{"compound": "Ag4LiZn3", "space_group": "Im-3m, no. 229", "method": "AM05", "enthalpy of formation [eV atom⁻¹]": -0.14}
{"compound": "BaZrGe2", "space_group": "Pmn21", "method": "DFT (PBE)", "remark": "doubtful: it includes the strain energy of another functional's geometry", "enthalpy of formation [eV atom⁻¹]": -0.48}
{"compound": "Fe3CoNi3", "space_group": "Imm2, no. 44", "method": "MACE-MPA-0 (machine-learned potential)", "enthalpy of formation [eV atom⁻¹]": 0.01}
{"compound": "WSnTe3Se", "space_group": "C2/m, no. 12", "method": "DFT-LDA", "remark": "doubtful: it includes the strain energy of another functional's geometry", "enthalpy of formation [eV atom⁻¹]": -0.03}
{"compound": "Al2InGa3As2N4", "space_group": "P1, no. 1", "method": "rSCAN", "remark": "doubtful: it includes the strain energy of another functional's geometry", "enthalpy of formation [eV atom⁻¹]": -0.56}
{"compound": "TaNb2C3", "space_group": "P-3m1, no. 164", "method": "PET-MAD-S 1.6 (machine-learned potential)", "enthalpy of formation [eV atom⁻¹]": -0.71}
{"compound": "InAlSe2", "system": "nanosheet", "method": "PBEsol+D3(BJ)", "enthalpy of formation [eV atom⁻¹]": -0.31}
{"compound": "Al3AsP2", "space_group": "Cmc2_1, no. 36", "method": "r2SCAN+D3(BJ)-ATM", "enthalpy of formation [eV atom⁻¹]": -0.68}
{"compound": "Mg3Zn5S8", "space_group": "Pm", "method": "DFT-LDA", "enthalpy of formation [eV atom⁻¹]": -1.11}
{"compound": "Ba3SnRu2O9", "space_group": "P-3m1, no. 164", "method": "DFT (PBEsol)", "enthalpy of formation [eV atom⁻¹]": -1.98}
{"compound": "K2TaNbO6", "space_group": "I4mm, no. 107", "method": "DFT-LDA", "enthalpy of formation [eV atom⁻¹]": -2.95}
{"compound": "SrCa3Mg8", "space_group": "P3m1, no. 156", "method": "DFT (PBEsol)", "enthalpy of formation [eV atom⁻¹]": -0.11}